According to PBEsol, MgIrP in #14 has a DOS within ~0.4 eV of E_F of 0.223 states/eV per atom.
At the PBEsol level, Mn4PSb2As in Pm shows a DOS within ~0.4 eV of E_F of 0.648 states/eV per atom, a degree of spin polarisation around E_F of -34.77 %, a maximum spin magnetic moment on a single atom of 2.059 Bohr magnetons and an enthalpy of mixing ΔH_mix from the Pm end members Mn4PAs3 and Mn4PSb3 of 48.67 meV/atom.
According to PBEsol, Y7TaIr6Au2 in #139 (middle pair) has a DOS within ~0.4 eV of E_F of 0.607 states/eV per atom.
At the vdW-DF level, As substituting for S (site 1 of 2) in SnPtS2Te2 in P3m1 (1 in 8) shows a DOS within ~0.4 eV of E_F of 0.241 states/eV per atom.
According to r2SCAN+D3(BJ)-ATM+SOC, Pt substituting for Ag (14-fold site) in La4PdAg3 in P4/mmm (1 in 12) has a DOS within ~0.4 eV of E_F of 0.872 states/eV per atom.
At the r²SCAN level, Mn_Mo in ordered V3W0.5Mo0.5 in #38 (1 in 4) shows a DOS within ~0.4 eV of E_F of 1.199 states/eV per atom.
At the LDA level, Sn2GeSi in Cm (remark: doubtful: the average over energy may be far from the value at the Fermi level itself, and can even change the other way) shows a DOS within ~0.4 eV of E_F of 0.065 states/eV per atom.
According to PBEsol, Ni7AgB4 in #71 (close pair) has a DOS within ~0.4 eV of E_F of 0.585 states/eV per atom and a defect pairing energy (negative when pairing is favourable) of -0.062 eV.